DFT results

| compound | space group | case | method | remark | net spin moment [μB per atom] |
|---|---|---|---|---|---|
| Mn3Pb | Cmcm, No. 63 | - | DFT-PBEsol | - | 1.23 |
| EuZn3In | I4mm, No. 107 | - | DFT-PBEsol | - | 1.40 |
| NiGaAl | F-43m, No. 216 | in the unit cell of CuGaAl | r2SCAN+rVV10 | - | 0.00 |
| Ca4Pt2FeNiN2 | I4/mmm, No. 139 | +1.6% (001) biaxial strain | DFT (LDA) | - | 0.14 |
| CsErS2 | R-3m | +2.4% biaxial strain in the (0001) plane | PBEsol+SOC | - | 0.72 |
| Co3Ni | Pm-3m | - | revTPSS | - | 1.41 |
| ordered CoAlSi0.25Ge0.75 | I4mm, No. 107 | - | DFT-PBEsol | - | 0.12 |
| FeRh5 | P2/m, No. 10 | - | DFT-PBEsol | - | 0.46 |
| Ti2Cu3Ga | P4/mmm, No. 123 | - | revTPSS | - | 0.20 |
| TiHf2V | F-43m, No. 216 | - | DFT (LDA) | - | 0.26 |
| SrMnRuP2 | I-4m2, No. 119 | - | DFT-PBEsol | not the ground state | 0.20 |
| CaMnBr4Cl2 | C2, No. 5 | - | LDA+U | - | 0.38 |
| MgCo | P4/mmm, No. 123 | - | DFT (LDA) | - | 0.50 |
| NaTiPoTe | R-3m | - | r2SCAN+SOC | - | 0.26 |
| Mn2OsSi | Pmmm, No. 47 | +1.2% (100) biaxial strain | DFT-PBEsol | doubtful | 0.50 |
| W3Co | Pm-3n, No. 223 | - | DFT (LDA) | - | 0.03 |
| Gd3ScO | Pm-3m, No. 221 | external pressure of 3 GPa | PBEsol+SOC | not the ground state | 4.27 |
| YCuMnGe2 | I-4m2, No. 119 | uniaxial strain ε = +0.75% along [110] | r2SCAN+rVV10 | - | 0.74 |
| PtNO2F6 | Cmmm | at 2 GPa | DFT (LDA) | - | 0.10 |
| NiCu | Pm-3m, No. 221 | - | DFT-PBEsol | - | 0.08 |
| Co2CuAl | I4/mmm, No. 139 | - | DFT-PBEsol | - | 0.49 |
| Ba2RuAlO6 | Fm-3m, No. 225 | under +4.5% shear between [110] and [001] | DFT-PBEsol | not the ground state | 0.28 |
| ReFeCo | P3m1, No. 156 | - | hybrid DFT (HSE06) | - | 1.89 |
| Fe3Co4Ge | P4/mmm, No. 123 | external pressure of 4 GPa | PBEsol+SOC | - | 1.79 |
| FePtCu2 | P4mm, No. 99 | - | DFT-PBEsol | - | 0.74 |
| Ca5VO6 | C2/m, No. 12 | uniaxial strain ε = +1% along [010] | vdW-DF-C09 | not the ground state | 0.25 |
| Mg2CoPtCu4 | I4/mmm | - | hybrid DFT (HSE06) | not the ground state | 0.25 |
| TaMn2Ga | P4/mmm, No. 123 | - | r2SCAN+rVV10 | - | 0.75 |
| Mn2PtGe | P4/mmm | - | SCAN | - | 1.99 |
| Eu2Ag2Al | Immm | - | BEEF-vdW | - | 2.86 |
| Sr2MnCdO2Se2 | Cm, No. 8 | - | HSEsol | - | 0.00 |
| AgMn2InTe4 | I-42m, No. 121 | -1.5% (001) biaxial strain | hybrid DFT (HSE06) | - | 0.00 |